{"compound": "tetragonal V2NiCu", "space_group": "P4/mmm", "method": "r²SCAN", "plasma frequency [eV]": 4.17, "rms Fermi velocity [×10⁵ m/s]": 3.10, "resistivity times mean free path [×10⁻¹⁶ Ω m²]": 9.65, "lowest plasma frequency [eV]": 3.89, "highest plasma frequency [eV]": 4.30, "resistivity times mean free path along best axis [×10⁻¹⁶ Ω m²]": 8.76}
{"compound": "monoclinic CoCrTe4", "space_group": "P2/m", "method": "r2SCAN+rVV10", "plasma frequency [eV]": 3.19, "rms Fermi velocity [×10⁵ m/s]": 4.33, "resistivity times mean free path [×10⁻¹⁶ Ω m²]": 22.7, "lowest plasma frequency [eV]": 2.05, "highest plasma frequency [eV]": 4.10, "resistivity times mean free path along best axis [×10⁻¹⁶ Ω m²]": 13.9}